| formula | symmetry | theory | remark | result |
|---|---|---|---|---|
| cubic RhPt3 | Pm-3m | TM | doubtful | average electron speed at the Fermi level 3.120 10⁵ m/s |
| orthorhombic HCdOF | Pnma | HSE06 | - | calculated minimum vertical band gap 3.735 eV |